DFT results

Within optB88-vdW//rev-vdW-DF2, cleavage of hydrogen from surface-bound CH$_2$CCH, with CHCCH and H both staying adsorbed, on CoSi$_2$(111) terminated by silicon (remark: the same calculation in rev-vdW-DF2 missed its lab check) is found to have an E$_{TS}$ − E$_{IS}$, with the adsorbed reactant as initial state of 1.46 eV.
the gas-phase dissociative ionization e⁻ + VCp2 → VCp + Cp⁺ + 2 e⁻ was studied in B2GP-PLYP-D3(BJ)//ωB97X-D3(BJ) (remark: not checked against measurements), where its E$_{th}$ (thermochemical, 0 K) equals 13.32 eV.
the tin–rhenium neutral-atom pair in isolation (lab energies for Sn on stationary Re, classical scattering off the repulsive wall of the lowest electronic state found) was studied in scalar-relativistic r²SCAN (remark: not checked against measurements), where its nuclear stopping cross section at 164 eV equals 436 eV Å², its nuclear stopping cross section at 491 eV equals 846 eV Å², its nuclear stopping cross section at 1638 eV equals 1620 eV Å² and its nuclear stopping cross section at 4913 eV equals 2750 eV Å².
Within transition-state theory with Eckart tunneling on ωB97M-V//ωB97X-D3(BJ), the protonolysis reaction MoOCl$_4$(g) + HI(g) → MoOCl$_3$I(g) + HCl(g) (remark: this method missed its lab check on rates) is found to have a log₁₀ of the second-order rate constant (cm³ molecule⁻¹ s⁻¹) in the infinite-pressure limit at 100 °C of -21.5, a log₁₀ of the second-order rate constant (cm³ molecule⁻¹ s⁻¹) in the infinite-pressure limit at 200 °C of -19.7, a log₁₀ of the second-order rate constant (cm³ molecule⁻¹ s⁻¹) in the infinite-pressure limit at 300 °C of -18.5 and a log₁₀ of the second-order rate constant (cm³ molecule⁻¹ s⁻¹) in the infinite-pressure limit at 400 °C of -17.7.
Ga on C's site in C [Fd-3m] (net spin 2 μB at charge +1 and 1 μB at charge 0) was studied in DD-r²SCAN (remark: such values missed their lab check), where its lattice relaxation energy in charge state +1, starting from the relaxed structure of charge state 0 equals 0.19 eV, its S (q = +1, from the q = 0 geometry) equals 2.8, its effective phonon energy at charge +1, +1/0 configuration coordinate equals 68 meV, its lattice relaxation energy in charge state 0, starting from the relaxed structure of charge state +1 equals 0.24 eV, its S (q = 0, from the q = +1 geometry) equals 2.9 and its effective phonon energy at charge 0, +1/0 configuration coordinate equals 83 meV.
An O atom (bonded to 2 In and 2 Zn; 3.61 Å from the defect) at an O vacancy holding two H (charge +2; as one H on metal and a hydroxyl; the missing O was bonded to 2 Ga and 2 Zn; nearest metals Ga at 1.8 Å, Ga at 1.9 Å, Zn at 2.6 Å, Zn at 3.4 Å and Zn at 3.6 Å) in low-density amorphous structure of InGaZnO$_4$ at 5.24 grams per cubic centimetre was studied in r2SCAN (remark: not checked against measurements; a learned potential made the glass; includes a lasting rearrangement of the glass; without the cell's charged background, about 0.2 eV higher per unit of positive charge; with the core hole its sign may differ), where its O 1s binding energy shift in the initial-state approximation, relative to the O mean in the pristine film equals 0.09 eV and its ΔE$_B$(O 1s, initial state) with respect to the same site in the defect-free cell equals -0.07 eV.
Within PBEsol on r²SCAN geometries, interstitial Al in amorphous CaMgSi$_2$O$_6$ (q = 0 e, averaged over the simulation cells) (remark: not checked against measurements; a learned potential made the glass; charge or spin leaves the guest in some cells; a lower path may be missing) is found to have an overall barrier to travel 10 Å from the most stable position of 3.39 eV.
the second intermediate in the aqueous cleavage of the Ga-O bond of Ga(OH)2(H2O)-OSi(OH)3 (a cluster model of a silicate of Ga) by F⁻ (3 further explicit waters, etchant at 1 mol/L, a path on which the metal first binds the new group; at this point: with the bond whole and a new group other than water on the metal) was studied in ωB97M-V/SMD//B3LYP-D4, where its bond order (Wiberg) of the Ga–O linkage to the departing fragment equals 0.23, its intrinsic atomic orbital (IAO) charge on the Ga center equals 1.34 e, its leaving O atom charge (IAO) equals -0.86 e and its Wiberg bond index of the newly formed Ga–F bond equals 0.49.
A Ni substitutional (Ni$_\text{Si}$) in diamond cubic elemental silicon (charge -1, spin 1/2, about Cs symmetry, nucleus: Si with 4 Si at 2.35 to 2.40 Å, 3.64 Å from the atom with the most spin, mean of 4 alike) was studied in DD-PBE0 on HSE06 geometries (remark: not the lowest state that a search found; the ground state is unsure), where its spin density integrated over the atom's Voronoi cell equals 0.019 electrons.
A substitutional Ni impurity at the Ge site (Ni$_\text{Ge}$) in argutite (germanium oxide) (lowest formation energy configuration for each q) was studied in r2SCAN (remark: not checked against measurements), where its relaxation volume (charge state -1, electron reservoir at the VBM) equals 2.5 Å³ and its relaxation volume in charge state -1 with the Fermi level at the conduction band minimum equals -5.7 Å³.
Within r²SCAN+rVV10, a surface Ni atom (bonded to 6 Al and 4 Ni, and to Cl and Ga of the adsorbate; 0.1 Å below the adsorbate-free surface's top heavy atom) beside reacted GaCl3 (split into Cl2Ga (on Al and Ni) and Cl (on Al and Ni)) on clean NiAl(110) surface (surface concentration Γ = 1.08 nm⁻²) (remark: other products may be lower) is found to have a length of the shortest nickel–aluminum bond of 2.38 Å, a longest Ni–Al bond length of 2.63 Å, a shortest Ni-Ni bond distance of 2.76 Å, a longest Ni–Ni bond length of 3.00 Å, a Ni–Cl bond length to the adsorbate of 2.47 Å and a Ni–Ga bond length to the adsorbate of 2.78 Å.
Within scalar-relativistic Hartree-Fock, an isolated pair of neutral Si and Te atoms (lowest electronic state found, head-on collision, by centre-of-mass energy) (remark: not checked against measurements) is found to have a closest-approach distance at 1 eV of 1.844 Å, a closest-approach distance at 3 eV of 1.767 Å, a closest-approach distance at 10 eV of 1.602 Å, a closest-approach distance at 30 eV of 1.371 Å, a closest-approach distance at 100 eV of 1.059 Å and a closest-approach distance at 300 eV of 0.804 Å.